DFT results

## CuGeInS4 [I-4]
DD-r2SCANH with spin-orbit coupling results
smallest vertical gap relative to the band gap Eg, both from DD-r2SCANH: 0.00 eV

## ScCd2 [Cmcm]
DFT-r2SCAN results
remark: the magnetic order is undecided
maximum local magnetic moment: 0.53 μ_B
magnetization: 0.00 T
modulus of the electron spin polarization P(EF): 0.00 %
min(E_non-FM) − EFM: -3 meV per magnetic atom

## Ba2Cu2O3 [C2/m]
an optimally tuned hybrid (PBE-based, with a spin-orbit correction) results
calculated Eg,dir − Eg,fund (OT hybrid functional): 0.07 eV

## Ca7NaO88Ta32 [P312]
DFT-r2SCAN results
volumetric mass density: 7.55 g/cm3
E_hull (compound itself excluded from the hull): 11 meV per atom
cohesive energy: 7.24 eV atom⁻¹
DOS at EF: 0.18 per eV per atom

## Zn16Nb7AsN24 [Pm]
r2SCANh results
formation energy: -0.57 eV atom⁻¹

## (001)-oriented Ta2W surface [I4/mmm]
DFT-r2SCAN results
WF: 3.97 eV

## CdInF5 [C2/c], (10-2) surface
DFT-r2SCAN results
E_surf: 0.46 J m⁻²

## TmBiO3 [Ibca]
DFT-HSE06 results
remark: 4f levels left out
calculated Eg: 3.26 eV